Calculated properties

Calculations on a neutral Co-on-Fe antisite in MnFeCo3Ni3 in R-3m (32-atom cell) with DFT (PBEsol) yield an average DOS within approximately ±0.4 eV of the Fermi level of 1.122 states/eV per atom, a DOS spin polarization near EF of -29.13 %, a net spin magnetization integrated over the cell of 47.7 μB and a maximum atom-resolved spin moment of 2.795 μB.
Calculations on In2S3 in R-3m with r2SCAN+D4 yield a computed Eg^dir of 1.408 eV. In experiments on In2S3 (β, I41/amd), the smallest direct gap is 2.03 eV (300 K, optical).
With DFT (PBEsol), we obtain for Sn_As in ordered AlAs0.75P0.25 in P-43m, cubic (8.33% Sn) an a-axis length of 5.654 angstrom, an average bond length at the dopant site (4 nearest neighbors) of 2.596 angstrom and a change in average atomic volume of 1.732 %.
With r2SCAN meta-GGA, we obtain for CuPt-ordered GaAs0.5Sb0.5 in R3m, rhombohedral (remark: doubtful) an average DOS within approximately ±0.2 eV of the Fermi level of 0.013 states/eV per atom.
With r2SCAN meta-GGA, we obtain for the (001) surface of MgO in Fm-3m (17.0 Å film) (remark: doubtful: it includes the strain energy of another functional's geometry) a surface energy of 1.17 J m-2. Measurements on the (001) surface of MgO (Fm-3m) find a surface energy of 1.2 J/m² (rock-salt, (001) face).
With DFT (PBEsol), we obtain for neutral V_Ta in TaGe2 in P3212, trigonal (27-atom cell, Ta-rich) a ΔEf of 2.36 eV.
Calculations on neutral V_Si in Pt10HgPbSi2 in Pmmm, orthorhombic (28-atom cell, from the pure elements) with DFT (PBE) (remark: doubtful: it includes the strain energy of another functional's geometry) yield a ΔEf of 3.70 eV.
Calculations on WGe2(001) in I4/mmm, tetragonal (8.3 Å film) with revPBE yield an average DOS within approximately ±0.2 eV of the Fermi level of 0.658 states/eV per atom.
With DFT (PBEsol), we obtain for HgPb2Sn(010) in Cm, monoclinic (3.4 Å film) a ⟨dNN⟩ of 2.997 angstrom, a slab thickness between the outermost nuclei of 1.869 angstrom and a min. internuclear distance of 2.879 angstrom.
With HSE06 hybrid DFT, we obtain for an ultrathin sheet of berndtite (SnS2) in P-3m1, trigonal (2 layers) a CBM depth below vacuum of 4.96 eV. When SnS2 (P-3m1) is measured, the electron affinity is 4.16 eV (single crystal, 300 K, slight surface contamination, possible band bending, XPS and IPES).
With PBE+D3(BJ), we obtain for Cl_S (site 1 of 4) in ordered Ta0.75Nb0.25S2 in Pmm2, orthorhombic (1 in 16) an average DOS within approximately ±0.4 eV of the Fermi level of 0.551 states/eV per atom.
With r2SCAN meta-GGA, we obtain for Cl_N (site 5 of 6) in TiTa2Nb3N6 in P3m1, trigonal (16.7% Cl) an average bond length at the dopant site (6 nearest neighbors) of 2.679 angstrom and a change in average atomic volume of 18.90 %.
With HSE06 hybrid DFT, we obtain for Sr2ScVO6 in I4/m, tetragonal a computed electronic band gap of 2.71 eV.
Calculations on Al_Si in FeB-type LaSi (1 in 16) with DFT (PBEsol) yield an average DOS within approximately ±0.4 eV of the Fermi level of 0.828 states/eV per atom.
Calculations on zinc-blende GaSb(110) in F-43m, cubic (10.7 Å film) with PBE+D3(BJ) yield an ionisation energy of 4.47 eV. Experiment gives it an ionisation energy of 4.79 eV (single crystal, (110) face, 1x1 surface).
Calculations on Si2TeS3 in C2 with SevenNet-l3i5 (machine-learned potential) yield a Hill-averaged shear modulus GH of 14.60 GPa, a Young's modulus (Voigt–Reuss–Hill average) of 35.86 GPa, a highest Γ-point phonon frequency of the simulation cell of 477.9 cm^-1, a mixing energy relative to SiS2 and SiTe2 in the I-42d structure of 25.82 meV/atom, a ν (Hill average) of 0.228 and a polycrystalline longitudinal elastic wave velocity vl of 3.753 km s⁻¹.
With PBE0@PBE, we obtain for an ultrathin sheet of ordered In0.5Ga0.5Se in R3m, rhombohedral (2 layers) a computed Eg^dir of 2.427 eV.
Calculations on Na2LiS3 in Amm2, orthorhombic with PET-OMat-S (machine-learned potential) (remark: doubtful: the cell and its end members may not have kept one structure) yield a mixing energy relative to NaS and LiS in the P-62m structure of 37.70 meV/atom.
With PBE+D3(BJ), we obtain for a neutral Cd-on-Mg antisite (site 1 of 2) in Mg2CdZn3O6 in Cm (24-atom cell) a computed largest energy gap near the Fermi level of 0.650 eV and a computed ε(lowest unoccupied) − ε(highest occupied) of 0.650 eV.
With DFT (PBEsol), we obtain for Ge_P in KH2PO3Te in Cm, monoclinic (1 in 4) a substitution energy of 1.52 eV.
With MACE-MPA-0 (machine-learned potential), we obtain for neutral V_Sc (site 1 of 3) in ordered Sc0.5In0.5N in Pmm2, orthorhombic (24-atom cell, from the pure elements) a ΔEf of 6.82 eV.
Calculations on As_Te in WVSe2Te2 in P-6m2, hexagonal (1 in 8) with rVV10 yield an a-axis length of 3.450 angstrom, a unit-cell parameter c of 13.63 angstrom, an average bond length at the dopant site (3 nearest neighbors) of 2.487 angstrom and a change in average atomic volume of -1.699 %.
Calculations on an ultrathin sheet of Hf2ZrS4Te2 with r2SCAN meta-GGA yield an a-axis length of 6.539 angstrom, a length of lattice vector b of 11.31 angstrom and a thickness between the outermost atoms of 3.731 angstrom.
With DFT (PBE), we obtain for a film, in (100) orientation, of SnGeSiN4 (about 14 Å thick (on the ordered crystal's own axes), with Zr for the outermost Sn) a WF of 3.91 eV.